When Ge3 N8 Si3 [R3, No. 146] is calculated with PBE+D3(BJ), the calculated maximum bandgap in the neighbourhood of the Fermi energy is 3.114 eV and the calculated gap between the highest occupied and lowest unoccupied levels is 3.114 eV. When Li2Be2GeS [P4mm] is calculated with GGA-PBE, the calculated maximum bandgap in the neighbourhood of the Fermi energy is 0.431 eV and the calculated gap between the highest occupied and lowest unoccupied levels is 0.431 eV. When neutral Li_i in H1 Li1 S1 [Pmc2_1, No. 26] (24-atom cell) is calculated with r²SCAN, the calculated maximum bandgap in the neighbourhood of the Fermi energy is 2.523 eV and the calculated gap between the highest occupied and lowest unoccupied levels is 0.000 eV. When Ba2 O9 Sn3 Sr1 [P-3m1, No. 164] is calculated with r²SCAN, the calculated maximum bandgap in the neighbourhood of the Fermi energy is 1.738 eV and the calculated gap between the highest occupied and lowest unoccupied levels is 1.738 eV. When neutral V_N (next to 3 Al and 1 Ga) in Al1 Ga1 In2 N4 [P3m1, No. 156] (32-atom cell) is calculated with r²SCAN, the calculated maximum bandgap in the neighbourhood of the Fermi energy is 1.209 eV and the calculated gap between the highest occupied and lowest unoccupied levels is 0.000 eV. Experiment gives BeO (P63mc) a band gap of 10.5 eV (300 K, average over anisotropy). We ran HSE06@PBE on β-BeO and found that its calculated maximum bandgap in the neighbourhood of the Fermi energy is 9.059 eV and its calculated gap between the highest occupied and lowest unoccupied levels is 9.059 eV. We ran TPSS on As_S (7-fold site) in K6 S4 Zn1 [P6_3mc, No. 186] (12.5% As) and found that its calculated maximum bandgap in the neighbourhood of the Fermi energy is 1.481 eV and its calculated gap between the highest occupied and lowest unoccupied levels is 0.000 eV. Experiment gives Zn0.6Mg0.4O (alloy, wurtzite, P63mc) an optical gap of 4.35 eV (film, 298 K, direct-gap plot, excitonic edge, barrier layer, optical transmittance). When N_O (site 3 of 3) in Mg2 O5 Zn3 [Imm2, No. 44] (20% N) is calculated with HSE06+D4 (remark: doubtful), the calculated maximum bandgap in the neighbourhood of the Fermi energy is 1.751 eV, the net spin magnetic moment per cell is 0.500 μ_B and the largest single-site spin moment (m_max) is 0.347 μ_B. We ran GGA-PBEsol on Li1 Na1 Se4 Y2 [C2/m, No. 12] and found that its calculated maximum bandgap in the neighbourhood of the Fermi energy is 1.609 eV and its calculated gap between the highest occupied and lowest unoccupied levels is 1.609 eV. When WMoO6 [P4cc] is calculated with HSE03, the calculated maximum bandgap in the neighbourhood of the Fermi energy is 1.654 eV and the calculated gap between the highest occupied and lowest unoccupied levels is 1.654 eV. When P_N (site 2 of 6) in Al1 Ga4 N6 Sc1 [Cm, No. 8] (1 in 18) is calculated with HSE06+D3(BJ)-ATM, the calculated maximum bandgap in the neighbourhood of the Fermi energy is 2.941 eV and the calculated gap between the highest occupied and lowest unoccupied levels is 2.941 eV. We ran HSEsol on neutral V_Si (site 2 of 2) in C2 Si1 Zr1 [P3m1, No. 156] (32-atom cell) and found that its calculated maximum bandgap in the neighbourhood of the Fermi energy is 1.546 eV and its calculated gap between the highest occupied and lowest unoccupied levels is 1.546 eV.